Li<sub>3</sub>Pt<sub>2</sub>Ge<sub>2</sub> (R-3m) by r²SCAN -> formation energy -0.67 eV per atom
Dy<sub>4</sub>Ni<sub>10</sub>Ga<sub>21</sub> (C2/m) by r²SCAN -> formation energy -0.54 eV per atom
AgCuGe<sub>2</sub>Te<sub>4</sub> (Fmm2) by r2SCAN+rVV10 -> formation energy 0.00 eV per atom
Sc<sub>10</sub>Sb<sub>3</sub>As<sub>3</sub> (P-62m) by r²SCAN -> formation energy -1.06 eV per atom
YCu<sub>2</sub>In (Pmma) by r²SCAN -> formation energy -0.37 eV per atom
Sr<sub>4</sub>SiAs<sub>4</sub> (P4<sub>2</sub>/nmc) by r2SCAN+rVV10 -> formation energy -1.21 eV per atom
La<sub>6</sub>AlTe<sub>2</sub> (P-62m) by r2SCAN+rVV10 -> formation energy -0.91 eV per atom
La3Mg2Sb6 (C2/m) by r2SCAN+rVV10 -> formation energy -1.01 eV per atom